Calculated properties

Task: estimate the rev-vdW-DF2 result for AlH(CH3)2 adsorbed on Al-terminated RuAl(100) precovered with 1.9 chd per nm² (1.61 nm² cell, chd: 1,3-cyclohexadiene).
Answer: shortest Al(adsorbate)–Al(surface) bond length 2.59 Å, smallest bond length between Al of the adsorbate and Ru of the surface 2.65 Å, smallest bond length between C of the adsorbate and Al of the surface 2.34 Å, smallest bond length between H of the adsorbate and Al of the surface 1.75 Å, longest intra-adsorbate Al-C bond length 2.08 Å and adsorbate Al–H bond length 1.76 Å

Q: What does PBE0-D3(BJ)/SMD//B3LYP-D4 give for the aqueous cleavage of the Si-Ge bond of SiH2F-GeH3 (a cluster model of SiGe) by F⁻ (3 further explicit waters, etchant at 1 mol/L, associative path) (remark: this method missed its lab check; ωB97M-V's barriers for Ge and SiGe are far above those from measured etch rates)?
A: The Gibbs energy of activation at 25 °C taken as the largest increase from the reactants or any preceding minimum is 41.3 kJ/mol and the common logarithm of the transition-state theory (TST) rate per bond per second in 1 molar etchant at 25 °C is 5.6.

Task: estimate the B3LYP-D4/C-PCM result for the intermediate formed during Y–O scission of the Y2O3 model cluster YCl2(H2O)-OY(OH)2(H2O) by aqueous HF (3 further explicit waters, etchant at 1 mol/L, a path on which the metal first binds the new group; at this point: with the bond whole and a new group other than water on the metal).
Answer: Y–O_LG distance (LG: leaving group) 2.242 Å, d(Y–F) of the new bond 2.143 Å and ∠(new bond, bond to LG) 95 deg

Q: What does r²SCAN give for a Ga atom (bonded to 4 O and 1 H; to 5 O without the defect; 2.02 Å from the defect) at an O vacancy holding one H (charge +1; as H on metal; the missing O was bonded to 3 Ga; nearest metals Ga at 2.0 Å, Ga at 2.0 Å, Ga at 2.2 Å, Ga at 3.1 Å and Ga at 3.3 Å) in amorphous Ga2O3 (remark: such values missed their lab check; a learned potential made the glass)?
A: The ⁷¹Ga quadrupolar coupling constant C_Q is 13.7 MHz and the EFG tensor asymmetry is 0.80.